{"compound": "MgCaP2Te6", "space_group": "R3", "method": "rev-vdW-DF2", "computed band-gap energy [eV]": 1.22}
{"compound": "RuN2", "space_group": "Pnnm", "system": "(001) surface, 4.0 Å film", "method": "HSE06 hybrid DFT", "computed band-gap energy [eV]": 0.00}
{"compound": "MnKSbI6", "space_group": "P312", "method": "HISS", "computed band-gap energy [eV]": 3.34}
{"compound": "Ti2Zr3S10", "space_group": "C2/m", "system": "free-standing 2D crystal, 2L", "method": "HISS", "computed band-gap energy [eV]": 1.77}
{"compound": "W2HfO8", "space_group": "P-3m1", "system": "free-standing 2D crystal, 3L", "method": "HISS", "computed band-gap energy [eV]": 6.07}
{"compound": "In4AgCuAs2Te4", "space_group": "C222", "method": "HSE06 hybrid DFT", "computed band-gap energy [eV]": 0.50}
{"compound": "La4Mg5Ca(101) slab", "space_group": "P4/mmm", "system": "thickness t = 15.4 Å", "method": "HSE06 hybrid DFT", "computed band-gap energy [eV]": 0.00}
{"compound": "CuP4", "space_group": "P21/c", "system": "(010) surface, 4.8 Å film", "method": "HISS", "computed band-gap energy [eV]": 0.00}
{"compound": "Ca2Ni3CuSi2", "space_group": "P3m1", "system": "(11-20) surface, 9.9 Å film", "method": "HSE06 hybrid DFT", "computed band-gap energy [eV]": 0.00}
{"compound": "Pt7Ag6", "space_group": "R-3m", "system": "(10-11) surface, 9.0 Å film", "method": "r2SCAN+SOC", "computed band-gap energy [eV]": 0.00}
{"compound": "Ni3CrS4", "space_group": "P-43m", "method": "OFR2", "computed band-gap energy [eV]": 0.00}
{"compound": "pyrite-type LiO2(001) slab", "system": "thickness t = 7.2 Å", "method": "r2SCAN-L", "computed band-gap energy [eV]": 0.00}
{"compound": "ScPtGaAl", "system": "(110) film, about 12 Å thick (on the ordered crystal's own axes)", "method": "HSE12s", "computed band-gap energy [eV]": 0.00}
{"compound": "MgNi2Ga", "space_group": "P4/mmm", "method": "DFT-LDA", "computed band-gap energy [eV]": 0.00}
{"compound": "PdPtFe3Mn", "system": "film with its surfaces parallel to the (110) planes, film thickness ~8 Å, plane indexed on the ordered lattice, Cr replacing the outermost Mn atoms", "method": "GGA-PBEsol", "remark": "doubtful", "computed band-gap energy [eV]": 0.00}
{"compound": "CuAg7(100) slab", "space_group": "Cmmm", "system": "thickness t = 11.7 Å", "method": "optPBE-vdW", "computed band-gap energy [eV]": 0.00}
{"compound": "CdLi2Sb", "system": "film with its surfaces parallel to the (110) planes, thickness ~7 Å, Tl replacing the outermost Cd atoms", "method": "HSE06 hybrid DFT", "computed band-gap energy [eV]": 0.00}
{"compound": "AgYS2(100) slab", "space_group": "C2", "system": "thickness t = 10.0 Å", "method": "HISS", "computed band-gap energy [eV]": 3.23}
{"compound": "Au2PdSn", "space_group": "I-4m2", "system": "(100) surface, 4.1 Å film", "method": "HSE06 hybrid DFT", "computed band-gap energy [eV]": 0.00}
{"compound": "MoGe2(0001) slab", "space_group": "P6222", "system": "thickness t = 11.2 Å", "experiment": "bulk MoGe2 (phase not stated): band gap = 0 eV (metallic, no gap)", "method": "MS0", "computed band-gap energy [eV]": 0.00}
{"compound": "Mo2TaC2", "space_group": "C2/m", "method": "HSE06 hybrid DFT", "computed band-gap energy [eV]": 0.00}
{"compound": "HfPo(10-10) slab", "space_group": "P63/mmc", "system": "thickness t = 6.4 Å", "method": "r2SCAN meta-GGA", "computed band-gap energy [eV]": 0.15}
{"compound": "Al2Cu2Co(110) slab", "space_group": "I4mm", "system": "thickness t = 8.4 Å", "method": "HSE06 hybrid DFT", "computed band-gap energy [eV]": 0.00}
{"compound": "ScYN2(001) slab", "space_group": "I41/amd", "system": "thickness t = 11.6 Å", "method": "HSE06 hybrid DFT", "computed band-gap energy [eV]": 1.08}